Computed values

Task: estimate the SOGGA result for Ti5MoCo4 in P4/mmm.
Answer: DOS within ~0.2 eV of E<sub>F</sub> 1.014 states/eV per atom

Q: What does r²SCAN-L give for CrNb<sub>5</sub> in Cmmm (+2% biaxial strain in the (001) plane)?
A: The DOS within ~0.2 eV of E<sub>F</sub> is 1.296 states/eV per atom.

Task: estimate the r²SCAN result for Al<sub>6</sub>CoGe<sub>2</sub> in P-6 (-1.5% uniaxial strain along [11-20]).
Answer: DOS within ~0.2 eV of E<sub>F</sub> 0.284 states/eV per atom, strain energy 0.971 meV atom⁻¹ and stress along the uniaxial loading direction (positive for tension) -1.348 GPa

Task: estimate the LDA result for La2Cr2CSi2 in I4/mmm.
Answer: DOS within ~0.2 eV of E<sub>F</sub> 0.906 states/eV per atom, shear modulus (VRH average) 53.06 GPa, Young's modulus (Voigt–Reuss–Hill average) 126.2 GPa, elastic stiffness coefficient c<sub>11</sub> 262.3 GPa, elastic stiffness coefficient c<sub>12</sub> 48.24 GPa and elastic stiffness coefficient c<sub>13</sub> 15.55 GPa

Q: What does rSCAN give for Hg<sub>2</sub>SSnTe<sub>2</sub> in P-3m1?
A: The DOS within ~0.2 eV of E<sub>F</sub> is 0.279 states/eV per atom.

Q: What does GGA-PBEsol give for CuGeO3 in R3c?
A: The DOS within ~0.2 eV of E<sub>F</sub> is 0.424 states/eV per atom, the spin polarisation of the electronic states near the Fermi level is -94.30 % and the largest local magnetic moment (spin contribution) is 0.611 μ_B.

Q: What does rev-vdW-DF2 give for Cd<sub>2</sub>MgSe<sub>4</sub>Sn in Imm2?
A: The DOS within ~0.2 eV of E<sub>F</sub> is 0.165 states/eV per atom.

Q: What does LDA give for SSe<sub>5</sub>Sn<sub>2</sub>Ta in P3m1 (-0.75% biaxial strain in the (0001) plane)?
A: The DOS within ~0.2 eV of E<sub>F</sub> is 0.273 states/eV per atom.

Task: estimate the GGA-PBEsol result for Al<sub>3</sub>CoCu<sub>3</sub>Pt in P4mm.
Answer: DOS within ~0.2 eV of E<sub>F</sub> 0.335 states/eV per atom, spin polarisation of the electronic states near the Fermi level 7.83 %, shear modulus (VRH average) 51.71 GPa, Young's modulus (Voigt–Reuss–Hill average) 140.6 GPa, elastic stiffness coefficient c<sub>11</sub> 177.8 GPa and elastic stiffness coefficient c<sub>12</sub> 160.5 GPa

Task: estimate the rev-vdW-DF2 result for 1T-Se<sub>2</sub>Ti (at 4 GPa, started as octahedral (1T)).
Answer: DOS within ~0.2 eV of E<sub>F</sub> 0.331 states/eV per atom, Fermi velocity averaged over the Fermi surface 4.313 10⁵ m/s and enthalpy relative to the R-3m phase -77.70 meV atom⁻¹

Q: What does r²SCAN+SOC give for AgS<sub>2</sub>Te in Pmn2<sub>1</sub> (+1% biaxial strain in the (010) plane) (remark: doubtful: the average over energy may be far from the value at the Fermi level itself, and can even change the other way)?
A: The DOS within ~0.2 eV of E<sub>F</sub> is 0.183 states/eV per atom.

Task: estimate the BLYP result for Au<sub>3</sub>W in Pmmn (+1.5% uniaxial strain along [010]).
Answer: DOS within ~0.2 eV of E<sub>F</sub> 1.236 states/eV per atom, strain energy 1.333 meV atom⁻¹ and stress along the uniaxial loading direction (positive for tension) 1.493 GPa

Task: estimate the optB86b-vdW result for FeLi<sub>4</sub>N<sub>2</sub> in Immm.
Answer: DOS within ~0.2 eV of E<sub>F</sub> 0.488 states/eV per atom, spin polarisation of the electronic states near the Fermi level 36.50 % and largest local magnetic moment (spin contribution) 2.104 μ_B

Q: What does WC give for LaLi<sub>6</sub>Sc in P4/mmm?
A: The DOS within ~0.2 eV of E<sub>F</sub> is 1.207 states/eV per atom.

Task: estimate the HSE result for PtSe<sub>2</sub> in P6<sub>3</sub>/mmc.
Answer: DOS within ~0.2 eV of E<sub>F</sub> 0.405 states/eV per atom

Q: What does r²SCAN give for LiO3 in Imm2 (+1.2% shear strain between [010] and [100])?
A: The DOS within ~0.2 eV of E<sub>F</sub> is 0.188 states/eV per atom, the Fermi velocity averaged over the Fermi surface is 3.548 10⁵ m/s, the strain energy is 0.153 meV atom⁻¹ and the shearing stress is 0.428 GPa.

Q: What does r²SCAN give for In<sub>2</sub>SnZr<sub>5</sub> in I4/mmm?
A: The DOS within ~0.2 eV of E<sub>F</sub> is 0.815 states/eV per atom.

Q: What does GGA-PBEsol give for ZrTa3Pt2Ge4 in Cm (+1% uniaxial strain along [001])?
A: The DOS within ~0.2 eV of E<sub>F</sub> is 0.374 states/eV per atom, the strain energy is 0.389 meV atom⁻¹ and the stress along the uniaxial loading direction (positive for tension) is 0.912 GPa.

Task: estimate the rMS-RPBEl result for B<sub>3</sub>ReU in P6<sub>3</sub>/mmc (+1.6% uniaxial strain along [11-20]).
Answer: DOS within ~0.2 eV of E<sub>F</sub> 0.712 states/eV per atom, strain energy 4.681 meV atom⁻¹ and stress along the uniaxial loading direction (positive for tension) 8.168 GPa

Task: estimate the r²SCAN result for ReRu2Sb in Fm-3m (on the lattice of MnRu2Sb).
Answer: DOS within ~0.2 eV of E<sub>F</sub> 0.484 states/eV per atom, Fermi velocity averaged over the Fermi surface 4.310 10⁵ m/s, spin polarisation of the electronic states near the Fermi level 77.90 % and largest local magnetic moment (spin contribution) 1.746 μ_B

Q: What does r²SCAN+D3(BJ)-ATM give for Ba2Li6In in P-3m1 (-1.5% uniaxial strain along [0001]) (remark: doubtful: the k-mesh, or the interpolation on it, may be too coarse)?
A: The DOS within ~0.2 eV of E<sub>F</sub> is 0.588 states/eV per atom.

Q: What does r²SCAN+SOC give for Co<sub>3</sub>Ge<sub>3</sub>NiSiTi<sub>2</sub> in P1 (+1% uniaxial strain along [100])?
A: The DOS within ~0.2 eV of E<sub>F</sub> is 0.711 states/eV per atom.

Task: estimate the r²SCAN result for CrRu<sub>5</sub> in Cmmm.
Answer: DOS within ~0.2 eV of E<sub>F</sub> 1.155 states/eV per atom

Q: What does BEEF-vdW give for CuN<sub>3</sub>Pr<sub>2</sub> in Immm?
A: The DOS within ~0.2 eV of E<sub>F</sub> is 1.665 states/eV per atom, the spin polarisation of the electronic states near the Fermi level is 91.89 % and the largest local magnetic moment (spin contribution) is 1.611 μ_B.